When a chemically disordered alloy of Pb0.061Cd0.939Te [F-43m, No. 216] is calculated with r2SCAN+rVV10, the energy of formation is -0.49 eV per atom.